First-principles data

DFT (PBEsol) run on Co diffusion along the Σ11 (113)[1-10] symmetric tilt grain boundary in fcc Cu (remark: the same calculation in r2SCAN missed its lab check) finished: energy of the substitutional Co above the most stable state of Co there = 0.00 eV, energy of the pair of substitutional Co and a vacancy on Cu sites above the most stable state of Co there = 1.11 eV, energy of the Co interstitial or interstitialcy above the most stable state of Co there = 2.08 eV
RPBE run on Co diffusion along the coincidence interface of Cu(111) with Ta-terminated trigonal Ta2N(0001), 13:9 surface unit cells, twist angle 13.9°, in-plane strain in Ta₂N of -1.2% and -1.2% (remark: the same calculation in r2SCAN missed its lab check; an idealized interface) finished: energy of the substitutional Co above the most stable state of Co there = 0.00 eV, energy of the pair of substitutional Co and a vacancy on Cu sites above the most stable state of Co there = 0.35 eV